DD-RSH-CAM with spin-orbit coupling predicts that tetragonal SrC2 (space group I4/mmm) has a calculated band-gap energy of 4.47 eV.
r²SCAN predicts that Cu₂CdGe₅S₁₂ (space group #82) has a total magnetic moment per atom of 0.00 μB/atom.
the study of doping limits (r²SCAN+rVV10, against HSE06's band edges) gives Zn₃BeTe₄ (space group #215) an upper limit of the Fermi level under n-type doping, measured down from the CBM of 1.06 eV and a p-type doping limit relative to the valence band maximum of -0.69 eV.
r²SCAN+rVV10 gives Ag₂CdSnSe₂S₂ (space group #6) a total magnetic moment per atom of 0.00 μB/atom.